First-principles data

Calculations on the reaction Ru(C6H6)(chd·H)* + H2 → RuH(C6H6)* + chd·H2 on amorphous SiO2 with 4.1 OH per nm², carrying the product of O-H* + Ru(C6H6)(chd) → O-Ru(C6H6)(chd·H)* (1.45 nm² periodic slab, gas held at 10 Pa) with transition-state theory on optB88-vdW//r2SCAN+rVV10 (remark: not checked against measurements; a lower path may exist; one patch of a glass that a learned potential made; the precursor's own reaction is doubtful; the reference surface relaxed to a lower form; the slab has a lower form) yield a log10 of the forward rate constant from the adsorbed state (s⁻¹) at 250 °C of 1.7.